Ti2Co2Sn (space group R-3m, #166)
functional: r2SCAN meta-GGA
volume: 14.5 Å³ per atom

Ac3NiAl2O9 (space group P-3m1, #164)
functional: r2SCAN+U
volume: 11.7 Å³ per atom

Co5Ni (space group P-62m)
functional: r2SCAN meta-GGA
volume: 10.6 Å³ per atom

Zr2AuIn (space group Pmmm, #47)
functional: r2SCAN meta-GGA
volume: 20.8 Å³ per atom

HgGa2Po4 (space group I-4)
functional: r2SCAN+rVV10
volume: 34.5 Å³ per atom

FrRb2HgF6 (space group P21/c, #14)
functional: r2SCAN meta-GGA
volume: 22.2 Å³ per atom

C18H13BrN2O2 (space group Pc, #7)
functional: r2SCAN+rVV10
volume: 9.9 Å³ per atom

LaNiRhGe2 (space group I-4m2, #119)
functional: r2SCAN meta-GGA
volume: 18.2 Å³ per atom

Ba2BN2Cl (space group R-3m)
functional: r2SCAN meta-GGA
volume: 24.4 Å³ per atom

CrFe3Ir12 (space group P4/mmm)
functional: r2SCAN meta-GGA
volume: 13.8 Å³ per atom

CsTl2Bi2Cl9 (space group P-3m1, #164)
functional: r2SCAN+rVV10
volume: 31.6 Å³ per atom

La4CoIn3 (space group P4/mmm, #123)
functional: r2SCAN meta-GGA
volume: 29.0 Å³ per atom

Sr2NbN3 (space group C2/c, #15)
functional: r2SCAN meta-GGA
volume: 17.5 Å³ per atom

La2AsSe (space group I41/amd)
functional: r2SCAN+rVV10
volume: 28.8 Å³ per atom

SrPd2Al2 (space group P4/nmm, #129)
functional: r2SCAN meta-GGA
volume: 20.0 Å³ per atom

Ba3Sr6Pt (space group R-3m, #166)
functional: r2SCAN meta-GGA
volume: 55.0 Å³ per atom